According to DFT-PBEsol, the (11-20) surface of HfTa2NbN4 [P3m1] (6.0 Å film) has a workfunction of 4.0 eV.
Experimentally, Nb3B2 (P4/mbm) has a work function of 3.35 eV (extrapolated to 0 K from linear high-temperature dependence). According to DFT-PBEsol, the (101) facet of tetragonal Nb<sub>3</sub>B<sub>2</sub> [P4/mbm] (t<sub>film</sub> = 4.3 Å) has a workfunction of 3.8 eV.